transition-state theory on HSE06-D3(BJ)//r2SCAN+rVV10 gives the reaction O-H* + Hf(NMe2)4 → O-Hf(NMe2)3* + HNMe2 (Hf(NMe2)4 = tetrakis(dimethylamido)hafnium) at a full inhibitor layer of phenylphosphonic acid (bound by PhPO3H2 + OH* → PC6H5O3* + H* + H2O; 3.3 per nm²) on amorphous HfO2 with 6.7 OH per nm² (1.19 nm² cell, gas at 10 Pa) (remark: not checked against measurements; a lower path may exist; a surface atom is drawn up, over an unknown barrier; one patch of a glass that a learned potential made; with estimated vibrations) a log10 of the net turnover frequency in s⁻¹ at 150 °C, neglecting competing reactions of -26.3, a log10 of the net turnover frequency in s⁻¹ at 250 °C, neglecting competing reactions of -22.3 and a log10 of the net turnover frequency in s⁻¹ at 350 °C, neglecting competing reactions of -19.5.
rev-vdW-DF2//r2SCAN+rVV10 gives the reaction [C5H7O2]* + Mo(CO)6 → [C5H7O2]Mo(CO)5* + CO at a full inhibitor layer of acetylacetone (enol) (bound by Hacac → C5H7O2* + ½ H2; 3.4 per nm²) on TiN (100), bare (1.78 nm² surface unit cell) (remark: not checked against measurements; from a constrained structure, not a true saddle) an apparent barrier (transition state vs. separated reactants) of 4.01 eV.
optB88-vdW//r2SCAN+rVV10 predicts that the reaction HfCl4 → HfCl3* + Cl* at a full inhibitor layer of butylsilane (bound by SiH3(nBu) → SiC4H10* + H2; 6.3 per nm²), less one molecule per cell, on bare Ru(0001) surface (1.57 nm² surface unit cell) (remark: not checked against measurements; the inhibitors move aside, over an unknown barrier; the reference layer relaxed to a lower form; the top may be a constrained point on the way into the layer) has an apparent barrier (transition state vs. separated reactants) of 2.17 eV and an increase in TS energy caused by the inhibitor, relative to the uninhibited surface, each at its best site of 4.41 eV.
transition-state theory on r2SCAN+rVV10 gives the reaction Ru(PhEt)(Et-chd) → Ru(PhEt)* + Et-chd (Ru(PhEt)(Et-chd) = (1-ethyl-1,4-cyclohexadiene)(ethylbenzene)ruthenium) at a full inhibitor layer of (dimethylamino)trimethylsilane (bound by SiMe3(NMe2) + H* → SiC3H9* + C2H7N; 2.8 per nm²) on amorphous SiO$_2$ with 4.1×10¹⁴ OH/cm² (surface cell area 1.45 nm², p = 10 Pa) (remark: not checked against measurements; a higher saddle may lie on the way; crowded by its periodic images; from a constrained structure, not a true saddle; one patch of a glass that a learned potential made; other bonds change too; the constraint may raise the top; the slab has a lower form; the true top may be higher; with estimated vibrations) a log10 of the net turnover frequency in s⁻¹ at 150 °C, neglecting competing reactions of -41.7, a log10 of the net turnover frequency in s⁻¹ at 250 °C, neglecting competing reactions of -34.1 and a log10 of the net turnover frequency in s⁻¹ at 350 °C, neglecting competing reactions of -29.0.